{"formula": "AuPd₃P₈", "sg": "R3̄", "xc": "r2SCAN", "absorption cross section per particle volume (C_abs/V) for a small sphere immersed in water, 400 to 700 nm [μm²/μm³]": 8.7, "absorption cross section per particle volume (C_abs/V) for a small sphere immersed in water, 700 to 1350 nm [μm²/μm³]": 2.7}
{"formula": "YScIr2Ge4", "sg": "Immm", "xc": "r2SCAN", "absorption cross section per particle volume (C_abs/V) for a small sphere immersed in water, 400 to 700 nm [μm²/μm³]": 12, "absorption cross section per particle volume (C_abs/V) for a small sphere immersed in water, 700 to 1350 nm [μm²/μm³]": 7.2}
{"formula": "Ag2Au8In", "sg": "C2/m", "xc": "r2SCAN", "absorption cross section per particle volume (C_abs/V) for a small sphere immersed in water, 400 to 700 nm [μm²/μm³]": 30, "absorption cross section per particle volume (C_abs/V) for a small sphere immersed in water, 700 to 1350 nm [μm²/μm³]": 1.8}
{"formula": "MgPd4Sb", "sg": "C2/m", "xc": "r2SCAN", "absorption cross section per particle volume (C_abs/V) for a small sphere immersed in water, 400 to 700 nm [μm²/μm³]": 23, "absorption cross section per particle volume (C_abs/V) for a small sphere immersed in water, 700 to 1350 nm [μm²/μm³]": 5.3}
{"formula": "La₃As₂Se", "sg": "P3̄m1", "xc": "r2SCAN+rVV10", "absorption cross section per particle volume (C_abs/V) for a small sphere immersed in water, 400 to 700 nm [μm²/μm³]": 8.8, "absorption cross section per particle volume (C_abs/V) for a small sphere immersed in water, 700 to 1350 nm [μm²/μm³]": 14}
{"formula": "Zr3Cu4Ga4", "sg": "Immm", "xc": "r2SCAN", "absorption cross section per particle volume (C_abs/V) for a small sphere immersed in water, 400 to 700 nm [μm²/μm³]": 16, "absorption cross section per particle volume (C_abs/V) for a small sphere immersed in water, 700 to 1350 nm [μm²/μm³]": 5.2}
{"formula": "Pd₅MgAs", "sg": "P4/mmm", "xc": "r2SCAN", "absorption cross section per particle volume (C_abs/V) for a small sphere immersed in water, 400 to 700 nm [μm²/μm³]": 16, "absorption cross section per particle volume (C_abs/V) for a small sphere immersed in water, 700 to 1350 nm [μm²/μm³]": 4.0}
{"formula": "Sn₂Pd₆Sb", "sg": "P6̄2m", "xc": "r2SCAN", "absorption cross section per particle volume (C_abs/V) for a small sphere immersed in water, 400 to 700 nm [μm²/μm³]": 21, "absorption cross section per particle volume (C_abs/V) for a small sphere immersed in water, 700 to 1350 nm [μm²/μm³]": 5.2}